HSE06+rVV10 on r2SCAN+rVV10 geometries predicts that one Li adatom on freestanding intact graphene with the in-plane lattice expanded by 6% biaxially (remark: not checked against measurements) has a penetration barrier through the sheet from the landing site of 5.06 eV.

r2SCAN gives cubic NiAl (space group Pm-3m) (compression ∥ [111], all other σ_ij = 0) a stiffness of the softest long-wavelength acoustic mode at 8% compressive strain of 28.8 GPa and a stiffness of the softest long-wavelength acoustic mode at 10% compressive strain of 18.5 GPa.

transition-state theory on ωB97M-V//r2SCAN+rVV10 predicts that the reaction O-H* + MoO2Br2 → O-MoOBr2(OH)* on amorphous HfO2 with 6.7 OH per nm² (1.19 nm² cell, gas at 10 Pa) (remark: r2SCAN+rVV10 missed its lab check on sticking probabilities; one patch of a glass that a learned potential made) has a log10 of the forward rate constant from the adsorbed state (s⁻¹) at 250 °C of 7.5.

rev-vdW-DF2 gives SiBr adsorbed on C49 TiSi2(021) with Si termination (a < c < b setting) a shortest silicon-silicon bond from adsorbate to surface of 2.51 Å, a closest Si(ads)–Ti(surf) contact of 2.68 Å and a silicon–bromine bond length in the adsorbate of 2.26 Å.

ωB97M-V//r2SCAN+rVV10 gives an inhibitor layer of hexafluoroacetylacetone (enol) (bound by Hhfac + OH* → C5HO2F6* + H2O) on amorphous Al2O3 surface bearing 7.2 OH groups per nm² (1.11 nm² of surface per supercell) (remark: r2SCAN+rVV10 missed its lab check on layers' densities and losses; one patch of a glass that a learned potential made; the slab has a lower form) a reaction energy per molecule for raising the grafting density from 0 to 0.9 nm⁻² of -0.99 eV, a reaction energy per molecule for raising the grafting density from 0.9 to 1.8 nm⁻² of -1.00 eV, a reaction energy per molecule for raising the grafting density from 1.8 to 2.7 nm⁻² of 0.03 eV and a reaction energy per molecule for raising the grafting density from 2.7 to 3.6 nm⁻² of 1.06 eV.

r2SCAN predicts that an In atom (bonded to 6 O; 3.48 Å from the defect) at an O vacancy holding one H (charge +1; as H on metal; the missing O was bonded to 2 In and 1 Ga; nearest metals In at 2.0 Å, Ga at 2.0 Å, In at 2.1 Å, Ga at 3.0 Å and In at 3.5 Å) in InGaZnO4 (amorphous, low density, 5.24 g/cm³) (remark: such values missed their lab check, which had only other elements; a learned potential made the glass) has a QCC C_Q for In-115 of 158 MHz and a quadrupole asymmetry parameter η of 0.20.

LAK + defect scattering theory predicts that a Co_Nb center in tetragonal Al3Nb (space group I4/mmm) (Strukturbericht D0_22) (remark: not checked against measurements; only the initial slope, as a whole at.% may add far less) has an isotropic average of the dilute-limit defect resistivity per at.% of 154 μΩ cm per at.%.

optB88-vdW//r2SCAN+rVV10 gives the reaction Ru(chd)(CO)3 → Ru(chd)(CO)2* + CO* (Ru(chd)(CO)3 = tricarbonyl(1,3-cyclohexadiene)ruthenium) at a full inhibitor layer of pyridine (bound by pyridine → C5H4N* + ½ H2; 4.5 per nm²), less one molecule per cell, on bare TiN(100) surface (1.78 nm² of surface per supercell) (remark: not checked against measurements) an apparent activation energy relative to the separated reactants of 0.90 eV, an activation barrier relative to the adsorbed state of 1.58 eV, an inhibitor-induced shift in transition-state energy (inhibited minus uninhibited surface, each at its best site) of 1.65 eV and a reaction energy to the adsorbed products, relative to the separated reactants of 0.03 eV.

r2SCAN+rVV10 gives Ca and Ti co-doped wurtzite AlN (16.7% and 16.7% of cation sites, respectively) (film orientation (0001), -1% biaxial strain, Al32Ca8Ti8N48 simulation cell, one quasi-random structure) a unit-cell volume per cation site of 23.06 Å3, an axial ratio c/a of 1.599, a mean dimensionless internal parameter, u of 0.3838 and an in-plane film stress, averaged over the two in-plane directions (tensile > 0) of -3.2 GPa.

ωB97X-D3(BJ) gives gaseous Ir(HCOO)F5 an electric dipole moment of 6.29 D.

PBEsol gives Zn hopping between interstitial positions in monoclinic Ga2O3 (path: the lowest for long-range travel along one line, charge +2) (remark: a rival form or path lies close; an unconfirmed saddle; not checked against measurements) an activation volume for migration (positive when the barrier increases with pressure) of -3.3 Å3, a dE_m/dε for in-plane biaxial strain, (001) plane (ε > 0 in tension) of -71 meV/% and a strain sensitivity of the diffusion (migration) barrier, ∂E_m/∂ε, uniaxial stress along [100], tension positive of -27 meV/%.

LAK ΔSCF on r2SCAN geometries gives a Ga atom (neighbours O at 1.88, 1.94, 1.97 and 1.98 Å; H at 1.68 Å; nearest metal Ga at 2.81 Å; 1.68 Å from the defect) at interstitial H (charge -1; as H on metal; nearest metals Ga at 1.7 Å, Ga at 2.0 Å, Ga at 2.5 Å, Zn at 2.9 Å and Ga at 3.1 Å) in Ga-Zn-O in the amorphous phase (Ga:Zn at. ratio 5:1) (remark: not checked against measurements; a learned potential made the glass; usually not the lowest form at this charge; without the cell's charged background, about 0.2 eV higher per unit of positive charge) a Ga 2p BE shift vs. mean Ga BE of the defect-free film of -0.25 eV.

a collision-limit estimate on r2SCAN-D4//PBE0-D3(BJ) gives the gas-phase reaction GeH3Br → GeH2Br + H (remark: not checked against measurements) a log10 of the upper limit to the high-pressure-limit rate constant (s⁻¹) at 200 °C of -19.3, a log10 of the upper limit to the high-pressure-limit rate constant (s⁻¹) at 300 °C of -12.9 and a log10 of the upper limit to the high-pressure-limit rate constant (s⁻¹) at 400 °C of -8.4.

r2SCAN+rVV10 predicts that Ni(100) + 4.2 S/nm² (adsorbed on the bare surface) (periodic surface cell, 0.96 nm² in area) has a n_bb,broken per simulation cell of 0.0.

PBE0-D3(BJ)/SMD//B3LYP-D4 predicts that the aqueous cleavage of the Al-N bond of Al(OH)2(H2O)-NHAl(OH)2(H2O) (a cluster model of AlN) by NH2OH (by its O) (pathway with the entering group first bound to the metal, at 1 M etchant with 3 more explicit waters) (remark: this method missed its lab check; the change with temperature is unreliable; the metal has fewer neighbors than in many solids, so may react far more easily than its film; the metal may hold too few waters; ωB97M-V's barriers on metals are below measured ones; forms with a further bridge, which can be much lower, were left out) has a log10 of the Eyring rate constant per bond (s⁻¹) at 80 °C and 1 M etchant of 3.6.

ωB97X-D3(BJ) predicts that gaseous InBr3(CO)⁺ (doublet, cation of: tribromo(carbonyl)indium) has a largest bromine–indium–carbon bond angle of 103 °.